DFT results

intermetallic Sr3Cu2Ga7 [R-3m, #166]
functional: r2SCAN
resistivity times mean free path along worst axis: 18.6 ×10⁻¹⁶ Ω m²

Fr2TlCl3 [R-3c]
functional: r²SCAN+rVV10
field gradient Vzz (Fr): -5.25 ×10²¹ V/m²
field gradient's asymmetry (Fr): 0.00
field gradient Vzz (Tl): -4.31 ×10²¹ V/m²
field gradient's asymmetry (Tl): 0.00
field gradient Vzz (Cl): 3.17 ×10²¹ V/m²
field gradient's asymmetry (Cl): 0.31

C7H4FO5PZn2 [P21/c, #14]
functional: r²SCAN + spin-orbit coupling
valence spin splitting: 0.00 meV
valence spin splitting coefficient α: 0.00 eV Å
conduction spin splitting: 0.00 meV
conduction spin splitting coefficient α: 0.00 eV Å

FrGdHgSe3 [Cmcm]
functional: r²SCAN+rVV10
mean Bader charge (Fr): 0.82 e
mean Bader charge (Gd): 1.87 e
mean Bader charge (Hg): 0.24 e
mean Bader charge (Se): -0.98 e

rubidium palladium fluoride (Rb2PdF5) [P4/mmm, #123]
functional: r2SCAN
distance to the next valence band of its spin: 1.14 eV

ytterbium yttrium selenide (YbYSe3) [Cmcm, #63]
functional: HSE06
computed least direct gap: 1.08 eV

cesium potassium strontium iodide (CsKSrI4) [I4mm, #107]
functional: r²SCAN shifted to the HSE06 gap + spin-orbit coupling
onset of direct absorption at 1 per μm: 4.40 eV
computed onset above band gap: 0.09 eV
onset of direct absorption at 10 per μm: 5.09 eV
direct absorption at 589 nm: 0.00 per μm
efficiency of an ideal solar cell 0.5 μm thick by direct absorption: 0.0 %

RbSeO2Cl [P21/m, #11]
functional: r²SCAN shifted to the HSE06 gap
refractive index at 589 nm (along c): 1.67
refractive index at 589 nm (along b): 1.80
refractive index at 589 nm (perpendicular to the bc plane): 2.39

intermetallic SrSnBi2 [P4/mmm, #123]
functional: r²SCAN+rVV10
interband ε2 (3 eV): 6.6
interband ε2 (5 eV): 5.4

barium yttrium sulfide (Ba2YS3) [P-3m1, #164]
functional: r²SCAN+rVV10
formation energy: -2.37 eV/atom

scandium chromium silicide (Sc2Cr3Si4) [P21/c, #14]
functional: r2SCAN
mean Bader basin volume (Sc): 10.4 Å³
mean Bader basin volume (Cr): 11.7 Å³
mean Bader basin volume (Si): 17.8 Å³

lithium ruthenium oxide (LiRuO4) [Cmcm, #63]
functional: r2SCAN
net magnetic moment: 0.17 μB/atom

Ba16Nb5N19 [P-1]
functional: r2SCAN
mean Bader charge (Ba): 1.36 e
mean Bader charge (Nb): 2.16 e
mean Bader charge (N): -1.72 e

intermetallic V2WRh5 [Pbam, #55]
functional: r2SCAN
unscreened plasma energy of free electrons: 4.45 eV
least unscreened plasma energy over polarisations: 3.91 eV
lowest plasmon: 10.02 eV
plasmonic quality −ε1/ε2 at 633 nm: 0.20
sunlight absorbed by an opaque piece: 29 %
daylight through a 10 nm film: 10 %

lithium gadolinium osmium oxide (LiGd2OsO6) [P21/c, #14]
functional: r2SCAN
electron mass (normal to the ab plane): 9.7 m_e
electron mass (along b): 13 m_e
electron mass (along a): 19 m_e

Ru2MnAl [Fm-3m]
functional: r2SCAN
states at the Fermi level: 0.41 per eV per atom

WO(PO4) [C2/c]
functional: r²SCAN+U
computed least direct gap: 1.22 eV
computed band gap with spin-orbit coupling: 1.11 eV

Pd4AuZn5 [P4/mmm]
functional: r2SCAN
formation energy: -0.52 eV/atom

intermetallic Y2MnPt4Ga3 [P-4m2, #115]
functional: r2SCAN
net magnetic moment: 0.00 μB/atom

C13H15IO4 [P1]
functional: r²SCAN+rVV10
electron mass (at 3° from b): 0.68 m_e
electron mass (at 4° from a): 10 m_e

NASICON-type MnTi4(PO4)6
functional: r²SCAN+U
elastic constant (C15): -0.9 GPa

Sc6Zn2ON [Fm-3m, #225]
functional: r2SCAN
colour CIELAB (L*): 78
colour CIELAB (a*): -1
colour CIELAB (b*): 0.00
colour CIELAB (C*): 1

strontium rhodium niobium oxide (Sr2RhNbO6) [R-3, #148]
functional: r2SCAN
mean Bader basin volume (Sr): 15.8 Å³
mean Bader basin volume (Rh): 11.2 Å³
mean Bader basin volume (Nb): 8.7 Å³
mean Bader basin volume (O): 12.3 Å³

ordered K0.5Na0.5InBr2 [P2/m, #10]
functional: r²SCAN+rVV10 shifted to the HSE06 gap
refractive index at 589 nm (along b): 2.08
refractive index at 589 nm (along a): 2.08
refractive index at 589 nm (perpendicular to the ab plane): 2.12